Cu2 Rh1 (P-3m1, No. 164), (0001) face, 18.8 Å film
functional: HSE12s
remark: doubtful: it includes the strain energy of another functional's geometry
γ_surf: 1.39 J m-2

Au2 Cu1 Pd5 (Pbam, No. 55), Au(Cu)^0, 32-atom cell
functional: HSE06
N(E) within ~0.4 eV of EF: 0.569 states/eV per atom

MgCd2Sn2Se5 (R3m), (11-20) surface, 8.1 Å film
functional: HSE06
electron affinity (EA): 3.94 eV

Al1 As1 Ga4 Sb4 (R3m, No. 160), Pb(Al), 1 in 4
functional: LDA
N(E) within ~0.4 eV of EF: 0.108 states/eV per atom

ScTi4In5 (P4/mmm), (110) surface, 8.5 Å film
functional: HSE06
N(E) within ~0.2 eV of EF: 0.322 states/eV per atom

Zr2Te5S (Pm)
functional: rev-vdW-DF2
N(E) within ~0.4 eV of EF: 0.256 states/eV per atom
mixing energy relative to ZrS3 and ZrTe3 in the P21/m structure: 27.43 meV atom⁻¹

Cr8 Ru5 (R-3m, No. 166), (10-11) face, 7.9 Å film
functional: HSE06
work function: 4.49 eV

Ag1 Ni1 Zr4 (P4/mcc, No. 124)
functional: PET-OMat-S (machine-learned potential)
softest optical mode frequency at q = 0 (negative if unstable): 68.18 cm^-1

Ag1 Cl3 Mg1 (P2_1/m, No. 11), (001) face, 17.7 Å film
functional: HSE06
computed band gap Eg: 3.98 eV

Mo2 Ti3 (R-3m, No. 166), (0001) face, 18.3 Å film
functional: HSE12s
computed band gap Eg: 0.00 eV

Hf3 N4 V1 (R-3m, No. 166), Nb(Hf) (site 1 of 3), 5.56% Nb
functional: r2SCAN
N(E) within ~0.4 eV of EF: 0.397 states/eV per atom

Cu2 Sc3 Zn1 (P4/mmm, No. 123), Al(Zn), 1 in 4
functional: r2SCAN
substitution energy: -0.13 eV

In4P2AsSb (P3m1), neutral Sb-on-In antisite (next to 1 As and 3 Sb), 32-atom cell, from the pure elements
functional: MS0
remark: doubtful: it includes the strain energy of another functional's geometry
defect formation enthalpy ΔHf: 1.44 eV

In1 S1 (R-3m, No. 166)
functional: r2SCAN+D3(BJ)
orientationally averaged effective hole mass (harmonic average): 0.337 m_0

Al1 Ca2 Cu4 Zn3 (P-4m2, No. 115), V(Ca)^0, 30-atom cell
functional: r2SCAN+D3(BJ)
N(E) within ~0.4 eV of EF: 0.410 states/eV per atom

Al5 Sc6 Zn1 (Cmmm, No. 65), N(i)^0, 36-atom cell
functional: GAM
N(E) within ~0.4 eV of EF: 0.487 states/eV per atom

In4 Sc1 Y3, thin (110)-oriented layer, about 10 Å thick, with Zn for the outermost In
functional: PBEsol
work function: 3.50 eV

Cr1 Mo2 N4 Nb1 (P3m1, No. 156), F(N) (next to 6 Mo), 1 in 16
functional: r2SCAN
unit cell dimension a: 2.844 Å
lattice parameter c: 11.30 Å
average nearest-neighbor distance at the 6-coordinate dopant site: 2.360 Å
relative change in mean atomic volume: 2.150 %

Ir3 Zn2 (R-3m, No. 166), Hg(Zn), 1 in 14
functional: GAM
N(E) within ~0.4 eV of EF: 0.790 states/eV per atom

Pd5BiSe2 (I4/mmm), sheet, 2 layers
functional: r2SCAN-L
work function: 4.70 eV

TaGa2Al (I4/mmm), (100) surface, 7.6 Å film
functional: PBEsol
N(E) within ~0.2 eV of EF: 0.488 states/eV per atom

Ac1 K2 La1 S4 (P2/m, No. 10), Ba(La), 1 in 4
functional: r2SCAN
unit cell dimension a: 7.611 Å
unit-cell parameter b: 4.400 Å
lattice parameter c: 7.771 Å
average nearest-neighbor distance at the 6-coordinate dopant site: 3.130 Å
relative change in mean atomic volume: 1.685 %

B1 Ga1 In2 P4 (Pm, No. 6), F(i)^0, 32-atom cell
functional: r2SCAN
computed largest Eg near the Fermi energy: 0.846 eV
computed ε(lowest unoccupied) − ε(highest occupied): 0.000 eV

Al1 O3 Si1 (P-31m, No. 162)
functional: MACE-MPA-0 (machine-learned potential)
ΔHf: -2.69 eV per atom

Mg2YAs2 (P-3m1), (0001) surface, 13.7 Å film
functional: HSEsol
work function: 2.14 eV

Br2 I1 Zr1 (Amm2, No. 38), Te(Br) (site 1 of 3), 1 in 16
functional: mBEEF
remark: doubtful: it includes the strain energy of another functional's geometry
substitution energy: 1.12 eV

Al1 H6 I1 O4 (C2/c, No. 15), Te(I), 1 in 4
functional: AM05
cell spin magnetic moment: 1 Bohr magnetons
maximum spin magnetic moment on a single atom: 0.440 Bohr magnetons

wurtzite AlAs (P6_3mc, No. 186), (11-20) face, 6.0 Å film
functional: HSE06@PBE
computed minimum direct band gap: 2.124 eV
measured: bulk AlAs (zincblende, F-43m): smallest direct gap 3.03 eV (300 K, excitonic gap, high impurity content, photoluminescence)

HfPdNiAl (P63mc)
functional: SOGGA
N(E) within ~0.4 eV of EF: 0.548 states/eV per atom

Ti4AgIn3 (I4/mmm), neutral In-on-Ti antisite, 32-atom cell, from the pure elements
functional: r2SCAN
defect formation enthalpy ΔHf: 0.51 eV

Ga3 Ni1 Sr1 (I4mm, No. 107), (100) face, 8.5 Å film
functional: r2SCAN+rVV10
N(E) within ~0.2 eV of EF: 0.584 states/eV per atom

Sr2SnO4 (P42/ncm), V substituting for Sn, 1 in 4
functional: TM
cell spin magnetic moment: 1 Bohr magnetons
maximum spin magnetic moment on a single atom: 0.925 Bohr magnetons